SbS2, Se_{S} defect (next to 1 Sb) in a sheet, 1 in 20
functional: DFT (r2SCAN)
ionization energy: 5.02 eV

trigonal LaPbSbO6 in P312, no. 149, (11-20) surface plane, 8.2 Å film
functional: HLE16
ionization energy: 8.38 eV

monoclinic Pd2GeO6 in C2/m, no. 12, 2D slab, 1 layer
functional: rVV10
ionization energy: 8.10 eV

monoclinic Al5P3As2 in Cm, no. 8, (010) surface plane, 7.8 Å film
functional: WC
ionization energy: 5.50 eV

MgYCuP2 in P3m1, (11-20) surface, 12.0 Å film
functional: r²SCAN+D3(BJ)
ionization energy: 3.89 eV

Lu2ZrO5, thin film exposing the (001) face, about 11 Å thick (on the ordered crystal's own axes), with Y for the outermost Lu
functional: HSE12s+SOC
ionization energy: 5.57 eV

orthorhombic MgHg2Zn2Te5 in Imm2, no. 44, (100) surface plane, 6.7 Å film
functional: hybrid DFT (HSE06)
ionization energy: 5.32 eV

tetragonal Ba4CaF10 in I4/m, no. 87, (101) surface plane, 10.2 Å film
functional: DFT (LDA)
ionization energy: 6.85 eV